Computed values

| Crystal | System | Theory | Remark | E_B(Mg 2p3/2) (adsorbate-free surface E_vac = 0, calibrated to one experimental line) [eV] |
|---|---|---|---|---|
| pristine MgO (100) facet | surface Mg atom (bonded to 5 O, and to B of the adsorbate; level with the adsorbate-free surface's top heavy atom; one of 2 alike) beside reacted B2H6 (rearranged), surface coverage 0.71 nm⁻² | r2SCAN ΔSCF on r2SCAN+rVV10 geometries | its lab check passed, but had no case like this; its calibration, in a metal, may not carry over; other products may be lower | 53.91 |
| hydroxylated β-Ga2O3(010), with 5.8 terminal OH and 5.8 bridging OH per nm² | Mg atom (in C5H5Mg; bonded to 5 C, and to 3 O of the surface) of the adsorbed product of the step O-H* + MgCp2 → O-Mg(C5H5)* + CpH, coverage 0.73 per nm² | HSE06 ΔSCF on r2SCAN+rVV10 geometries | its lab check passed, but had no case like this; its calibration, in a metal, may not carry over; the product may have lower forms | 55.38 |